DFT results

At the PBE0-D3(BJ)/SMD//B3LYP-D4 level, the aqueous cleavage of the Si-O bond of SiF3-OGe(OH)3 (a cluster model of SiGe's oxide) by OH⁻ (3 further explicit waters, etchant at 1 mol/L, associative path) (remark: this method missed its lab check) shows a Gibbs free energy barrier at 25 °C (largest rise from the reactants or any preceding minimum) of 70.2 kJ/mol and a log₁₀(k_TST/s⁻¹) per bond (25 °C, [etchant] = 1 M) of 0.5.
According to HSE06, substitutional Zr on the Al site (Zr_Al) in alpha-Al₂O₃ (ground-state configuration in each charge state) (remark: not checked against measurements) has a charge-state transition level (0/+1) referenced to the VBM of 6.15 eV, a ∂(ε(+1/0) − E_VBM)/∂P of 10 meV/GPa and a pressure derivative of the (+1/0) level depth below the conduction-band minimum of 41 meV/GPa.
According to HSE06 ΔSCF, an O atom (bonded to 3 Al at 1.80 to 1.96 Å; 2.7 Å from the defect's centre; 2.6 Å into the amorphous Al2O3 from the interface) at an O vacancy (charge +2; 3.3 Å into the amorphous Al2O3 from the interface) in a stack of cation-terminated In₀.₅Ga₀.₅As(001)/Al₂O₃ heterostructure (remark: atoms' shifts narrowly missed their lab check; one small model of the interface; the alloy is an ordered stand-in) has an O 1s BE shift vs. the same atom without the defect of 1.61 eV.
According to harmonic transition-state theory on rev-vdW-DF2, CCCC* → 2 C2* on Al-terminated Al₃Ti(110) (remark: this method missed its lab check on barriers) has a 200 °C forward rate constant, log10(k/s⁻¹) of 4.6, a 300 °C forward rate constant, log10(k/s⁻¹) of 6.2, a 400 °C forward rate constant, log10(k/s⁻¹) of 7.3 and a log10 of the reverse rate coefficient in s⁻¹ per surface site at 300 °C, for unit coverages of the reacting species of 7.2.